First-principles data

formula  case  method  remark  result
diamond (carbon)  substitutional W dopant, total spin moment of 0 μB in the +2 charge state and 1 μB in the +1 charge state  DD-r²SCAN  such barriers missed their lab check, and real ones can be far lower  classical capture barrier from the configuration-coordinate curves (hole capture at charge +1) 0.34 eV; Marcus capture barrier (hole capture at charge +1) 0.05 eV
Sb at the Σ5 (001) twist grain boundary in bcc Mo  one solute atom per 0.99 nm²  PBEsol  the same calculation in r2SCAN missed its lab check  segregation energy from a substitutional site in bulk Mo (negative if bound) (most stable site) -0.74 eV
interstitially incorporated Mo in amorphous TeO2  charge q = +4, EF − E_VBM = Eg/2, mean of the per-cell minimum-energy sites  DD-PBE0 on r²SCAN geometries  not checked against measurements; a learned potential made the glass  solution energy (against a free Mo atom) -6.31 eV
α-cristobalite SiO2(101) with 2.4 OSiMe3 and 2.4 OH per nm²  C atom (in a molecule with no bond to the surface; bonded to N and 3 C; one of 2 alike) of intact adsorbed W(NtBu)2(NMe2)2, coverage 0.61 per nm²  HSE06 ΔSCF on r²SCAN+rVV10 geometries  not checked against measurements; one of several forms of this termination  core-level C 1s binding-energy shift (relative to C bonded to N and 3 C in gaseous W(NtBu)2(NMe2)2) -0.58 eV